{"compound": "ErPdSb", "space_group": "F-43m", "method": "HSE06 hybrid DFT", "remark": "4f levels left out", "calculated least direct gap [eV]": 1.32}
{"compound": "Li2CN2", "space_group": "I4/mmm", "method": "HSE06 hybrid DFT", "calculated least direct gap [eV]": 4.87, "density [g/cm³]": 1.53, "energy above competing phases [meV/atom]": -326, "observed": "density 1.51 g/cm³ (tetragonal)"}
{"compound": "mikasaite (ferric sulfate)", "method": "r²SCAN+U", "calculated least direct gap [eV]": 2.59}
{"compound": "ZnBeSe2", "space_group": "P-4m2", "method": "HSE06 hybrid DFT", "calculated least direct gap [eV]": 3.50}
{"compound": "Ge2InLiSe6", "space_group": "Cc", "method": "HSEsol", "calculated least direct gap [eV]": 2.28, "calculated band gap with spin-orbit coupling [eV]": 2.21, "density [g/cm³]": 4.54, "energy above competing phases [meV/atom]": 11}
{"compound": "CaIr2P2", "space_group": "P3_221", "method": "HSE06 hybrid DFT", "calculated least direct gap [eV]": 0.75}
{"compound": "GeMg2N4Sn", "space_group": "Pmn2_1", "method": "r²SCANh", "calculated least direct gap [eV]": 2.69, "calculated band gap with spin-orbit coupling [eV]": 2.69, "density [g/cm³]": 4.86, "energy above competing phases [meV/atom]": 19}
{"compound": "CdCu2GeS3Se", "space_group": "Cm", "method": "HSE06 hybrid DFT", "calculated least direct gap [eV]": 1.46, "density [g/cm³]": 4.84, "energy above competing phases [meV/atom]": 4}